{"compound": "YBiV2O8 (yttrium bismuth vanadium oxide)", "space_group": "I-4m2", "system": "(100) facet, 7.2 Å thick film", "method": "SOGGA", "ionisation energy [eV]": 7.2}
{"compound": "CaMgSb2 (calcium magnesium antimonide)", "space_group": "Pmmn", "system": "(100) facet, 8.7 Å thick film", "method": "r2SCAN meta-GGA", "ionisation energy [eV]": 3.9}
{"compound": "SnGeSe2", "space_group": "P21/m", "system": "sheet, 2 ML", "method": "vdW-DF-C09", "ionisation energy [eV]": 4.7}
{"compound": "SnBe2GeP4", "space_group": "I-4", "system": "(100) facet, 10.5 Å thick film", "method": "DFT-LDA", "remark": "doubtful: the cells may differ in a second way, such as a distortion that only some of them made, so their differences needn't come from the stated change", "ionisation energy [eV]": 5.0}
{"compound": "ScBiTe3 (scandium bismuth telluride)", "system": "neutral Sc-on-Bi antisite in a sheet, cell size N_atoms = 35", "method": "WC", "remark": "doubtful", "ionisation energy [eV]": 6.0}
{"compound": "ZrTaN3 (zirconium tantalum nitride)", "space_group": "Pnma", "system": "(100) facet, 11.4 Å thick film", "method": "EV93", "ionisation energy [eV]": 4.9}
{"compound": "RhAsS", "space_group": "Pca21", "system": "(010) facet, 11.5 Å thick film", "method": "DFT (PBEsol)", "ionisation energy [eV]": 4.9}
{"compound": "Pb2CaO2Cl2", "system": "Sb-on-Pb substitution in a sheet, 1 of 10 replaced", "method": "DFT (PBEsol)", "remark": "doubtful", "ionisation energy [eV]": 4.0}